DFT results

Hg5ZnSeTe5 [P1], neutral Zn interstitial, 36-atom cell, from the pure elements by PET-OMat-S (machine-learned potential) → ΔE_f 0.71 eV
Sr2LaNbN4 [Pmn2_1], neutral V_N defect (site 2 of 3), 32-atom host supercell, chemical potentials taken from the elemental phases by SevenNet-0 (machine-learned potential) → ΔE_f 2.65 eV
Ca4Ag3Ge [R-3m], neutral V_Ag defect (next to 6 Ag and 8 Ca), 32-atom host supercell, chemical potentials taken from the elemental phases by PBEsol → ΔE_f 0.74 eV
Sc4CSb2 [I4/mmm], neutral H interstitial, 35-atom cell, from the pure elements by SCAN+rVV10 (remark: doubtful: it includes the strain energy of another functional's geometry) → ΔE_f 0.18 eV
Sr2CaAg2Al7 [C2/m], neutral V_Al defect (site 1 of 3), 36-atom host supercell, chemical potentials taken from the elemental phases by SevenNet-0 (machine-learned potential) → ΔE_f 1.01 eV
ScTi2Ru3 [P4/mmm], neutral Ru vacancy (next to 6 Ru and 8 Ti), 54-atom cell, from the pure elements by HSE06 (remark: doubtful: it includes the strain energy of another functional's geometry) → ΔE_f 3.56 eV
K3Cu3P2 [R-3m], neutral Cu vacancy, 32-atom cell, from the pure elements by r²SCAN → ΔE_f 1.17 eV
Cs2TcCl4I2 [I4/mmm], neutral V_Cs defect, 36-atom host supercell, chemical potentials taken from the elemental phases by LDA (remark: doubtful: it includes the strain energy of another functional's geometry) → ΔE_f 4.08 eV
HfPd5In4 [P4/mmm], neutral V_Pd defect (site 2 of 3), 40-atom host supercell, chemical potentials taken from the elemental phases by r2SCAN+SOC (remark: doubtful: it includes the strain energy of another functional's geometry) → ΔE_f 1.60 eV
ordered AlP0.125As0.625Sb0.25 [Cm], neutral V_Al defect (site 3 of 8), 32-atom host supercell, chemical potentials taken from the elemental phases by AM05 (remark: doubtful: it includes the strain energy of another functional's geometry) → ΔE_f 3.81 eV
Sn3PtS6Se2 [P3m1], neutral Pt_S defect (site 2 of 6), 36-atom host supercell, chemical potentials taken from the elemental phases by rMS-RPBEl (remark: doubtful: it includes the strain energy of another functional's geometry) → ΔE_f 1.11 eV
WTi2C2Si [P3m1], neutral Si vacancy (next to 3 Ti and 3 W), 48-atom cell, from the pure elements by r²SCAN → ΔE_f 1.42 eV
Mg3Y3PdCuGa [P3], neutral Ga-on-Mg antisite, 27-atom cell, from the pure elements by MACE-MPA-0 (machine-learned potential) → ΔE_f -0.70 eV
NaCuS [P6_3/mmc], neutral O_i defect, 24-atom host supercell, chemical potentials taken from the elemental phases by PBEsol → ΔE_f -0.52 eV
MgTaRuIr [F-43m], neutral Ir_Ru defect, 32-atom host supercell, chemical potentials taken from the elemental phases by rVV10 (remark: doubtful: it includes the strain energy of another functional's geometry) → ΔE_f -0.05 eV
ordered Cd0.5Hg0.5Se0.25Te0.75 [Amm2], neutral Te_Cd defect (next to 2 Se and 2 Te), 32-atom host supercell, chemical potentials taken from the elemental phases by r²SCAN → ΔE_f 2.68 eV